Computed values

## Co-decorated Σ7(321)/[-111] STGB in fcc-Ir, substituting for Ir, 3.62 solute atoms per nm²
PBEsol + Landauer transport results
remark: the same calculation in r2SCAN missed its lab check on pure metals' clean boundaries; what a magnetic solute adds depends strongly on the functional; may not be converged
specific resistance of the spin-up channel: 1.65 fΩ m²
RA_↓: 1.53 fΩ m²

## Mo solute at the Cu Σ5(210)[001] STGB (fcc), substituting for Cu, 3.5 solute atoms per nm²
r2SCAN + Landauer transport results
remark: this method missed its lab check on pure metals' clean boundaries; what a magnetic solute adds depends strongly on the functional; the functionals differ on the solute's moment; may not be converged
specific resistance of the spin-up channel: 1.49 fΩ m²
RA_↓: 1.46 fΩ m²

## Mn substituting for Ru at the Σ7 (321)[-111] symmetric tilt grain boundary in CsCl-type RuAl, 1.0 solute atoms per nm²
r2SCAN + Landauer transport results
remark: this method missed its lab check on pure metals' clean boundaries; what a magnetic solute adds depends strongly on the functional; may not be converged
specific resistance of the spin-up channel: 2.11 fΩ m²
RA_↓: 2.32 fΩ m²

## Mn at the bcc Mo Σ5(001) twist boundary, substituting for Mo, 1.01 solute atoms per nm²
r2SCAN + Landauer transport results
remark: this method missed its lab check on pure metals' clean boundaries; what a magnetic solute adds depends strongly on the functional; the functionals differ on the solute's moment; may not be converged
specific resistance of the spin-up channel: 2.28 fΩ m²
RA_↓: 2.25 fΩ m²